Computed values

Q: What does PBE0-D3(BJ)//ωB97X-D3(BJ) give for the gas-phase dissociative ionization e⁻ + LaH(NMe2)2 → La(NMe2)2⁺ + H + 2 e⁻ (remark: not checked against measurements)?
A: The 0 K thermochemical threshold energy is 7.40 eV.

Q: What does RPBE//rev-vdW-DF2 give for transfer of an H atom from adsorbed Mo((CH3)3CN)2(N(CH3)2)2 to the Mo(110) surface, giving Mo((CH3)3CN)2(CH3NCH2)(N(CH3)2)* + H*, with 14.3 Zn atoms per nm² already adsorbed (1.75 nm² cell)?
A: The apparent activation energy relative to the gas-phase reactant is 2.88 eV.